compound  space group  case  method  result  observed
K4AgAuAs2  C2/m  -  DFT-PBEsol  volume 28.8 Å³/atom  -
ordered SnS1.75Se0.25  P1, triclinic  neutral selenium on the tin site (site 3 of 4), 24-atom cell, from the pure elements  DFT (LDA)  defect formation energy 1.82 eV  -
ordered In0.5Al0.5N(100)  Pmn21, orthorhombic  9.9 Å film  WC  ionization energy 5.58 eV  -
C2SiZr  R3m, rhombohedral  gallium atom occupying a silicon lattice site, 1 in 7  DFT-PBEsol  substitution energy 1.59 eV  -
AlAsGa4P4  Imm2, orthorhombic  -  DFT-PBEsol  longitudinal speed of sound in a polycrystal 6.043 km/s; transverse speed of sound in a polycrystal 3.496 km/s; elastic Debye temperature 421.2 K  -
rock salt HfN  -  -  DFT-PBE  density of states within about 0.2 eV of the Fermi level 0.313 states/eV per atom; mean Fermi velocity 10.66 10⁵ m/s  -
CaMgNi4  F-43m  In substituting for Mg, 1 in 4  MACE-MPA-0 (machine-learned potential)  substitution energy -0.06 eV  -
alpha-cristobalite O2Si  P41212, tetragonal  -  GLLB-SC  calculated band gap 9.83 eV  O2Si (phase not stated): band gap = 8.6 eV (bulk)
Al2As2GaP  Imm2, orthorhombic  -  DFT-PBEsol  lattice constant a 3.963 Å; lattice constant b 3.964 Å; lattice constant c 16.78 Å; density 3.835 g/cm³; mean distance to the nearest neighbour 2.416 Å; shortest distance between two atoms 2.386 Å  -
AlIn2Sb3  Cm, monoclinic  titanium atom occupying an indium lattice site (site 4 of 4), 25% Ti  DFT-PBEsol  lattice constant a 14.75 Å; lattice constant b 4.483 Å; lattice constant c 12.79 Å; mean distance from the doped site to its 4 nearest neighbours 2.714 Å; change in volume per atom -2.137 %  -
COTi2  R-3m, rhombohedral  neutral nitrogen interstitial, 28-atom cell  DFT-PBEsol  largest shift of a host atom 1.850 Å  -
H4Li4Rh(001)  I4/m, tetragonal  6.1 Å film  DFT-PBEsol  work function 3.20 eV  -